Compound  Space group  System  Method  Density of states N(E) averaged over approximately E_F ± 0.2 eV [states/eV per atom]
Mg₃La₄Ge (110)  P4/mmm, #123  5.6 Å film  hybrid DFT (HSE06)  0.843
ScAu4  I4/m  -  DFT (r2SCAN)  0.275